DFT results

With RPBE//r2SCAN+rVV10, we obtain for the reaction 1/2 Cl2(g) → Cl(surface) on initially bare Ru(10-10), after adsorbing 2.2 Cl per nm² (0.92 nm² cell) (remark: r2SCAN+rVV10 missed its lab check; its electronic state is in doubt; r2SCAN+rVV10's magnetism here may be an artefact) a coverage-averaged reaction energy, 0 → this coverage of -2.22 eV and an average ΔE of reaction over the coverage range from 1.1 per nm² to the present coverage of -2.22 eV.
With DD-r2SCAN, we obtain for the complex formed by Hf-site Zr and Hf-site La in m-hafnium dioxide (M_tot = 2 μ_B at q = +1, M_tot = 1 μ_B at q = 0) (remark: such values missed their lab check) a photon energy of vertical emission on electron capture at charge +1, if radiative of 4.37 eV.
With harmonic transition-state theory on RPBE//rev-vdW-DF2, we obtain for the surface step Ni(CH2CHCH2)2* + H* → Ni(CH2CHCH2)* + CH3CHCH2* on the Si-terminated NiSi2(111) surface carrying 7.8 preadsorbed H per nm² (surface cell area 1.15 nm²) (remark: the layer rearranges into a higher form than its reference, and a lower one may exist; the barrier may be too low, as DFT didn't follow the whole path; DFT didn't follow the whole path; may be too fast, as any rise to the separated fragments isn't counted) a lg(kf/s⁻¹) at 200 °C, site-normalised, unit coverages of 11.7, a lg(kf/s⁻¹) at 300 °C, site-normalised, unit coverages of 12.2 and a lg(kf/s⁻¹) at 400 °C, site-normalised, unit coverages of 12.5.
With r2SCAN+rVV10, we obtain for polar orthorhombic (Pca21) ZrO2 with Y on 6.25% of the cation sites and V on 6.25% of the cation sites (stress-free, one quasi-random Zr28Y2V2O64 cell) an effective coordination number (ECN) of O of 3.1 and a mean bond length around O of 2.106 angstrom.
With r2SCAN+rVV10, we obtain for a C atom (bonded to 3 H and Al; one of 2 alike) of intact adsorbed AlHMe2 on (2×1)-reconstructed Si(100) surface with each dimer atom capped by one Cl (adsorption density 0.85 nm⁻²) (remark: at best metastable, as a reacted form is lower) a shortest C-H bond distance of 1.09 angstrom, a longest C–H bond length of 1.10 angstrom, a C–Al bond length of 1.95 angstrom and a vertical offset Δz from the highest non-H atom of the pre-adsorption surface of 2.1 angstrom.
Calculations on a Ga dangling bond (backed by three N) with added OH near the interface of SiO2 on GaN(1-100) (0.6 Å from interface 1 on the GaN side) with HSE06 (remark: one site in one model; its depth differs with its charge; this method missed its lab check) yield a 17O isotropic hyperfine interaction at the main spin-bearing atom, charge state +1 of -86.8 MHz.
With HSE06 on r2SCAN+rVV10 geometries, we obtain for an SnS-type monolayer of SnSiSSe (Si and S above, Sn and Se below) (in a form with no polar shift, on the polar form's lattice) (remark: not checked against measurements) an energy relative to the polar phase of 1131.37 meV per 4-atom cell.
With PBEsol, we obtain for Fe6 cluster adsorbed on monolayer MoSe2 (no chemical reaction with the support) (remark: the same calculation in r2SCAN+rVV10 missed its lab check; rests on an intact structure that is metastable against reacting with the surface; the flat form isn't level) an energy of the heaped or upright form relative to the flat-lying form of -1.79 eV.
With one-shot HSE06 on r2SCAN+rVV10 orbitals and geometries, we obtain for a suspended 6-cation-layer-thick TiO2 membrane cut parallel to the (101) plane of anatase (I41/amd) (2×1 cell, bare, doped with 2 N for O and 1 O vacancy per 39 Å² cell, dopants in the middle layers) (remark: not checked against measurements; the k-mesh can miss a band edge) an ionisation energy on the higher-vacuum-level side of 7.73 eV and an ionization energy of the surface with the lower vacuum level of 7.67 eV.
With r2SCAN, we obtain for zirconium disilicide [Cmcm, #63] (C49 structure, axes c < a < b, in tension along [010], other stresses relaxed) a frequency of the softest non-translational phonon mode in a small supercell under 17.5% tensile strain (negative values denote imaginary modes) of 2.23 THz.
With r2SCAN ΔSCF on r2SCAN+rVV10 geometries, we obtain for a C atom (bonded to 3 H and C; 0.4 Å below the adsorbate-free surface's top heavy atom; one of 2 alike) of intact adsorbed AlEt3 on dried amorphous SiO2 substrate with exposed, strained silicon sites and 1.4 × 10¹⁴ free OH groups per cm² (adsorption density 0.69 nm⁻²) (remark: not checked against measurements; one small patch, and a learned potential made the glass; the surface is metastable, as it has a lower form; at best metastable, as a reacted form is lower) a C 1s chemical shift ΔEb against C with 3 H and one C as neighbours in a free triethylaluminium (TEAl) molecule of -0.77 eV, an initial-state contribution to the C 1s core-level shift relative to C bonded to 3 H and C in gaseous AlEt3 of 0.13 eV and a final-state part of the C 1s XPS binding-energy shift relative to C bonded to 3 H and C in isolated AlEt3 of -0.90 eV.
Calculations on the formation of [Hf(C6H12NO3)(OH)(H2O)2] from [Hf(OH)4(H2O)2] and C6H15NO3 in aqueous solution with release of 3 H2O (ligand, in any protonation state: triethanolamine) with PBE0-D3(BJ)/SMD//B3LYP-D4 with 12 explicit outer waters (remark: not checked against measurements, and ωB97M-V/SMD's mean absolute error on binding constants is 2.5 log units) yield a logarithm of the equilibrium constant (log_10 K) at 25 °C of 7.8.
With RPBE ΔSCF on r2SCAN+rVV10 geometries, we obtain for a C atom (in C12H35HfN4; bonded to 3 H and C; one of 4 alike) of reacted Hf(NEtMe)4 (turned into C12H35HfN4 (with H3 from the slab, on O)) on TiN(111), with a full layer of O in the places of the next N, and H on one O in three (coverage 0.62 per nm²) (remark: its lab check passed, but had no case like this; an idealized termination; other products may be lower; the hole is probably overscreened in this small cell) a C 1s binding energy (referenced to the Fermi level, calibrated to one measured line) of 286.32 eV.
Calculations on Mo on Ga's site in β-Ga2O3 [C2/m] (tetrahedral Ga site, charge +1, 2 unpaired electrons, no free-carrier scattering, averaged over directions) with r2SCAN + T-matrix and Boltzmann transport (remark: this method missed its lab check on dopants that give free carriers; the defect's scattering is probably a little low; leaves out scattering by the defect's spin or reorientation) yield a defect density required to reduce the lattice thermal conductivity by 10% at 300 K of 1.5e+19 per cm³ and a defect density required to reduce the lattice thermal conductivity by 50% at 300 K of 3.6e+20 per cm³.
Calculations on Zr-site Fe in baddeleyite (zirconium oxide) (charge state -1, 5 unpaired electrons, free-carrier scattering neglected, defect concentration 1 × 10²⁰ cm⁻³, directionally averaged) with PBEsol (partly with r2SCAN force constants) + T-matrix and Boltzmann transport (remark: the same calculation in r2SCAN missed its lab check on dopants that give free carriers; the defect's scattering is probably a little low; leaves out scattering by the defect's spin or reorientation; the host's anharmonic force constants fit less well than usual) yield a 200 K lattice thermal conductivity of 13.8 W m⁻¹ K⁻¹, a 400 K lattice thermal conductivity of 7.13 W m⁻¹ K⁻¹ and a 600 K lattice thermal conductivity of 5.05 W m⁻¹ K⁻¹.
Calculations on the reaction Al(C2H5)2(dmap)* → Al(C2H5)(dmap)* + C2H5* on Al-terminated Ni2Al3(10-11) (dmap: 1-dimethylamino-2-propoxide) with RPBE//rev-vdW-DF2 (remark: no saddle was found on the path) yield an Ea along the proposed path (from the adsorbed reactant) of 0.50 eV and a highest energy on the proposed pathway, relative to the vapour-phase reactant of 0.21 eV.
With HSE06, we obtain for Si DB with Si_2O backbonding near the HfSiO4/Si(001) interface (0.6 Å into the Si from interface 2, the lower (001) face of Si against HfSiO4, total charge 0, reaction: Si-Cl + H2O → Si-OH + HCl) (remark: one path at one site in one model; not checked against measurements) a product-state energy referenced to the isolated neutral passivated defect and gaseous H2O of 0.74 eV.
With optB88-vdW//rev-vdW-DF2, we obtain for the reaction CoCp(CO)2* → CoCp(CO)* + CO* on Si-terminated CoSi2(111) precovered with 6.1 I per nm² (surface cell area 1.49 nm²) (remark: the same calculation in rev-vdW-DF2 missed its lab check on clean surfaces' barriers; the layer rearranges into a higher form than its reference, and a lower one may exist; the search may have missed a lower arrangement of the layer; it binds differently on the clean surface) a transition-state energy relative to that on the clean surface, both referenced to the gas phase of 1.52 eV.
Calculations on InMe3 adsorbed on GaAs(110), with one OH on each top Ga and one H on each top As (coverage 0.74 per nm², reacted: split into InC2H8O (with H2O from the surface, unbound) and CH3 (on Ga), 1 In-C bond opened) with r2SCAN+rVV10 (remark: not checked against measurements; the surface is metastable, as it has a lower form; other products may be lower) yield a reaction energy for chemisorption from the gas, with reaction at the surface (negative = exothermic) of -1.81 eV.
Calculations on the V_Ni–I complex in trinickel silicide [Pm-3m, #221] (I coordinated by 11 Ni and 1 Si, one Si displaced from its lattice site onto the Ni sublattice) with r2SCAN (remark: not checked against measurements; the lowest interstitial has a host atom off its site, which may take a high barrier to reach; the whole cell distorts with the interstitial, so it may depend much on the cell's size; the small cell strains the interstitial, raising its energy) yield a binding energy of interstitial iodine to the vacancy excluding ZPE (positive for attraction) of 4.40 eV and a ZPE-corrected binding energy of interstitial iodine to the vacancy (positive for attraction) of 4.40 eV.
Calculations on the reaction Mo(acac)* + H* → Mo* + Hacac* on Mo(111) (Hacac: acetylacetone (enol), acac: acetylacetonate) with optB88-vdW//rev-vdW-DF2 (remark: this method puts whole depositions too far uphill) yield a ΔrE for separately adsorbed species of 0.97 eV.
Calculations on an O atom (bonded to 3 In; 2.81 Å from the defect) at interstitial H (charge +1; as a hydroxyl; nearest metals Ga at 2.5 Å, In at 2.7 Å, In at 2.7 Å, Ga at 2.8 Å and In at 3.1 Å) in amorphous In-Ga oxide (In:Ga = 1:1) with HSE06 on r2SCAN geometries (remark: such values missed their lab check; a learned potential made the glass) yield a NQCC C_Q for ¹⁷O of 5.68 MHz.
Calculations on an N atom (in C6H18N3Zr; bonded to 2 C and Zr; one of 2 alike) of the adsorbed product of the step O-H* + Zr(NMe2)4 → O-Zr(NMe2)3* + HNMe2 on chlorinated α-Al2O3(0001), with 5.1 terminal Cl and 5.1 bridging OH per nm² (coverage 0.73 per nm²) with r2SCAN+rVV10 (remark: the product may have lower forms) yield a shortest N-C bond distance of 1.45 angstrom, a longest N–C bond length of 1.46 angstrom, a N–Zr bond length of 2.01 angstrom and a vertical offset Δz from the highest non-H atom of the pre-adsorption surface of 1.7 angstrom.
Calculations on a Cl atom (in Cl4W; bonded to W, and to 2 Cu of the surface) of the adsorbed product of the step WCl5 → WCl4* + Cl* on bare Cu(111) (coverage 1.14 per nm²) with RPBE ΔSCF on r2SCAN+rVV10 geometries (remark: its lab check passed, but had no case like this; may be in another magnetic state; the product may have lower forms) yield a Cl 2p3/2 binding energy (referenced to the Fermi level, calibrated to one measured line) of 198.47 eV.
With ωB97X-D3(BJ), we obtain for gaseous FeCpMe(CO)2⁺ (doublet, cation of: dicarbonyl(cyclopentadienyl)(methyl)iron) a shortest center-to-ligand Fe-C distance of 1.854 angstrom, a longest center-to-ligand Fe–C distance of 2.164 angstrom, a C-Fe-C bond angle (min.) of 84 °, a maximum C-Fe-C angle of 94 °, a minimum carbon–iron–cyclopentadienyl angle of 125 ° and a θ_max(C–Fe–Cp) of 126 °.
Calculations on one HCl molecule in glassy GeS2 (most stable site in a single supercell, center 2.92 Å from the nearest unperturbed host atom, shortest guest–host distance d(H–S) = 2.12 Å, static) with r2SCAN+rVV10 (remark: a learned potential made the glass; for the intact gas, which may also react with the glass) yield a guest harm. vib. freq. (highest, glass fixed) of 2310 1/cm, an ω_harm of the guest (2nd highest mode, fixed host) of 570 1/cm, a 3rd largest harmonic wavenumber of the guest species with the host immobilized of 490 1/cm, a 4th highest guest harmonic frequency in the frozen-host approximation of 140 1/cm, a 5th highest guest harmonic frequency in the frozen-host approximation of 80 1/cm and a 6th highest guest harmonic frequency in the frozen-host approximation of 60 1/cm.
Calculations on Ga-site Ti in gallium(III) phosphide (charge -1, spin 1, about Td symmetry, nucleus: Ti with 4 P at 2.45 Å, part of the defect and with the most spin) with r2SCAN on HSE06 geometries (remark: not checked against measurements) yield a nuclear quadrupole coupling constant CQ of ⁴⁷Ti of 0.00 MHz.
Calculations on (Sc,W)-codoped Hf0.5Zr0.5O2 in the non-polar Pbcn phase, with Sc on 6.25% and W on 3.12% of cation sites (stress-free, Zr15Hf14Sc2WO64 SQS supercell, one configuration) with r2SCAN+rVV10 yield an average AIM (Bader) charge of Sc of 2.14 e, an average AIM (Bader) charge of Hf of 2.73 e, an average AIM (Bader) charge of Zr of 2.70 e, an average AIM (Bader) charge of W of 3.18 e and an average AIM (Bader) charge of O of -1.35 e.
Calculations on the bond scission step SiHCl3* → SiCl3* + H* on the Ni/Si-terminated (111) facet of NiSi decorated with Ni adatoms at 7.8 nm⁻² (surface cell area 1.16 nm²) with RPBE//rev-vdW-DF2 (remark: no saddle, as the path falls straight to the products) yield a highest energy on the proposed pathway, relative to the vapour-phase reactant of -0.44 eV.
With RPBE//rev-vdW-DF2, we obtain for the reaction Al(CH3CH(CH2)CH3)* + H* → Al* + CH3CH(CH3)CH3* on Al/Cu-terminated η2-CuAl(001) (axes b < c < a) (remark: this method puts whole depositions too far uphill) a ΔrE for separately adsorbed species of -0.19 eV.
With r2SCAN+rVV10, we obtain for (Ba,Ta)-codoped HfO2 in the non-polar Pbcn phase, with Ba on 3.12% and Ta on 6.25% of cation sites (stress-free, Hf29Ta2BaO64 SQS supercell, one configuration) (remark: not checked against measurements) a shortest cell edge in the pseudocubic setting of 4.917 angstrom, an intermediate-length cell edge in the pseudocubic setting of 5.207 angstrom and a long-axis lattice parameter of the pseudocubic cell of 5.706 angstrom.
With rev-vdW-DF2, we obtain for AlH(CH3) adsorbed on Al-terminated Al3Ti(110) precovered with 15.0 F per nm² (1.4 nm² cell) (remark: the surface itself rearranges; the layer has a lower arrangement that the search missed; may include a further rebuilding of the surface) a length of the Al–C bond in the adsorbed state of 1.95 angstrom, a length of the C–H bond in the adsorbed state of 1.10 angstrom and a length of the Al–H bond in the adsorbed state of 1.58 angstrom.